Q: What does GGA-PBEsol give for Cl substituting for F (next to 2 Co) in Ag2CoAlF7 (space group Imma) (1 in 28)?
A: The total spin magnetic moment of the cell is 12 μ_B and the highest spin magnetic moment among all atomic sites is 2.629 μ_B.

Task: estimate the rev-vdW-DF2 result for rhombohedral Ni<sub>4</sub>RuSi<sub>10</sub> (space group No. 166) (remark: doubtful: it includes the strain energy of another functional's geometry).
Answer: E<sub>form</sub> -0.33 eV per atom

Q: What does HSE give for a neutral vacant magnesium site (site 2 of 2) in monoclinic BeMgSe<sub>2</sub> (space group No. 8) (48-atom supercell)?
A: The mean radial shift ⟨Δr⟩ of the defect's first neighbours (negative if inward) is -0.102 Å and the maximum host-atom displacement Δr<sub>max</sub> is 0.259 Å.

Q: What does HSE give for a neutral Au vacancy in La2AuCu2 (space group P4/mbm) (30-atom cell, from the pure elements) (remark: doubtful: it includes the strain energy of another functional's geometry)?
A: The E<sub>f</sub> is 2.12 eV.

Q: What does GGA-PBEsol give for a tetragonal Al<sub>5</sub>Co<sub>4</sub>V(110) slab (space group No. 123) (5.9 Å thick film) (remark: doubtful)?
A: The surface formation energy is 2.36 J/m2.

Q: What does r2SCAN+rVV10 give for the (11-20) surface of LaZnSi (space group P63/mmc) (4.2 Å film)?
A: The surface formation energy is 1.44 J/m2.

Task: estimate the WC result for tin substituting for platinum in cubic Cr<sub>3</sub>NPt (space group No. 221) (25% Sn doping) (remark: not the ground state; doubtful).
Answer: density of electronic states g(E) within roughly 0.4 eV on either side of the Fermi level 1.031 states/eV per atom

Q: What does SG4 give for orthorhombic C<sub>4</sub>Hf<sub>2</sub>MoN<sub>4</sub>Zr<sub>5</sub> (space group No. 42) (short dopant–dopant distance) (remark: doubtful: it includes the strain energy of another functional's geometry)?
A: The pair interaction energy E<sub>int</sub> (negative values indicate attraction) is 0.514 eV.